Formula, Symmetry, Functional, Result
Y5Cu2In, I4/mcm, r2SCAN, nearest-neighbour Cu–Cu distance 2.80 angstrom; closest Y–Cu contact distance 2.92 angstrom; closest Y–In contact distance 3.30 angstrom
Rh4Ga3Ge, P4/mmm, r2SCAN, closest Rh–Ga contact distance 2.61 angstrom; closest Rh–Ge contact distance 2.61 angstrom
Rb3ErSc2S6, C2/m, r2SCAN+rVV10, closest Sc–S contact distance 2.63 angstrom; closest Er–S contact distance 2.71 angstrom; closest Rb–S contact distance 3.22 angstrom
EuFe2Si2, I4/mmm, r2SCAN, closest Fe–Si contact distance 2.38 angstrom; closest Eu–Si contact distance 3.07 angstrom
Sc6AlAs2, P-62m, r2SCAN, closest Sc–Al contact distance 2.76 angstrom; closest Sc–As contact distance 2.77 angstrom
C18H24CuN2O12, P-1, r2SCAN+rVV10, closest H–O contact distance 0.97 angstrom; closest N–H contact distance 1.07 angstrom; closest H–C contact distance 1.08 angstrom; closest C–O contact distance 1.26 angstrom; nearest-neighbour C–C distance 1.35 angstrom; closest Cu–O contact distance 1.93 angstrom
Ag2CuBr3, P3m1, r2SCAN+rVV10, closest Cu–Br contact distance 2.41 angstrom; closest Ag–Br contact distance 2.61 angstrom
FePd8Pt2, C2/m, r2SCAN, closest Fe–Pd contact distance 2.69 angstrom; nearest-neighbour Pd–Pd distance 2.69 angstrom; nearest-neighbour Pt–Pt distance 2.74 angstrom
Rb2LiVSe4, Fddd, r2SCAN+rVV10, closest V–Se contact distance 2.28 angstrom; closest Li–Se contact distance 2.51 angstrom; closest Rb–Se contact distance 3.50 angstrom
Eu2(CO3)3, C2, r2SCAN, closest C–O contact distance 1.27 angstrom; closest Eu–O contact distance 2.40 angstrom
Mg5Sb3, Cm, r2SCAN+rVV10, closest Mg–Sb contact distance 2.81 angstrom; nearest-neighbour Mg–Mg distance 2.84 angstrom
La12GeSi5, Immm, r2SCAN, nearest-neighbour Si–Si distance 2.38 angstrom; closest La–Si contact distance 3.08 angstrom; closest La–Ge contact distance 3.37 angstrom
C13H8Cl2O, C2/c, r2SCAN+rVV10, closest C–H contact distance 1.08 angstrom; closest C–O contact distance 1.23 angstrom; nearest-neighbour C–C distance 1.38 angstrom; closest C–Cl contact distance 1.73 angstrom
Li4PuO4, C2/m, r2SCAN+U, closest Li–O contact distance 1.89 angstrom; closest Pu–O contact distance 2.15 angstrom
SrRhAsO6, P312, r2SCAN, closest As–O contact distance 1.84 angstrom; closest Rh–O contact distance 1.95 angstrom; closest Sr–O contact distance 2.53 angstrom
Ba2AcUO6, P21/c, r2SCAN+U, closest U–O contact distance 2.16 angstrom; closest Ac–O contact distance 2.48 angstrom; closest Ba–O contact distance 2.67 angstrom
MgCo2Mn4O12, C2, r2SCAN+U+rVV10, closest Mn–O contact distance 1.86 angstrom; closest Co–O contact distance 1.89 angstrom; closest Mg–O contact distance 2.11 angstrom
Pt9CuSb2, P4/mmm, r2SCAN, closest Pt–Cu contact distance 2.73 angstrom; nearest-neighbour Pt–Pt distance 2.73 angstrom; closest Pt–Sb contact distance 2.76 angstrom
Sr2Pt4As2P, I-4m2, r2SCAN, closest Pt–P contact distance 2.35 angstrom; closest Pt–As contact distance 2.47 angstrom; closest Sr–P contact distance 3.17 angstrom
La2RhCu2, C2/m, r2SCAN, nearest-neighbour Cu–Cu distance 2.42 angstrom; closest Rh–Cu contact distance 2.57 angstrom; closest La–Rh contact distance 2.91 angstrom
Mg2RhGe, R3m, r2SCAN, closest Rh–Ge contact distance 2.48 angstrom; closest Mg–Rh contact distance 2.75 angstrom
VPt12Ga3, P4/mmm, r2SCAN, closest Pt–Ga contact distance 2.72 angstrom; nearest-neighbour Pt–Pt distance 2.73 angstrom; closest V–Pt contact distance 2.73 angstrom
CsMnS3, P-1, r2SCAN+rVV10, nearest-neighbour S–S distance 2.06 angstrom; closest Mn–S contact distance 2.25 angstrom; closest Cs–S contact distance 3.46 angstrom
Cs4UO2(PO4)2, P42/nmc, r2SCAN, closest P–O contact distance 1.52 angstrom; closest U–O contact distance 1.82 angstrom; closest Cs–O contact distance 2.94 angstrom